DFT results

clean distorted cubic-phase TaN(100), HfCl4 adsorbed on a full inhibitor layer of aniline (bound by aniline → C6H6N* + ½ H2; 3.9 per nm²), less one molecule per cell,, A = 1.54 nm² per cell | r2SCAN+rVV10 (remark: its electronic state is in doubt; the ideal slab's distortion is peculiar to this cell) | shortest Cl–Ta distance between the molecule and the surface (Cl in the molecule, Ta in the surface) 2.52 Å | shortest Hf–N distance between the molecule and the surface (Hf in the molecule, N in the surface) 2.22 Å | elevation of the precursor's Hf above the highest non-hydrogen atom of the undisturbed layer -2.5 Å | sum of the Bader net atomic charges over the adsorbed molecule -0.45 e